Q: What does r2SCAN+rVV10 give for orthorhombic HAsO2 (No. 33)?
A: The formation energy per atom is -1.20 eV/atom.

Q: What does r2SCAN+rVV10 give for monoclinic Ba2Zn3F10 (No. 12)?
A: The shear modulus G is 32 GPa and the Young's modulus is 85 GPa.

Q: What does r²SCAN give for monoclinic Ge(SeO4)2 (No. 15)?
A: The r2SCAN electronic dielectric constant is 2.94.

Task: estimate the r²SCAN result for NaAuGe (Imm2).
Answer: total magnetic moment per atom 0.00 Bohr magnetons per atom